* an S vacancy with added H near the interface of amorphous SiO2 on monolayer MoS2, 1.5 Å into the monolayer MoS2 from interface 1: r2SCAN+rVV10 (remark: one site in one model; a broken-symmetry spin state; not checked against measurements) binding energy (positive if bound) relative to interstitial H 0.4 Å into the monolayer MoS2 (Fermi level at the CBM of monolayer MoS2) 1.84 eV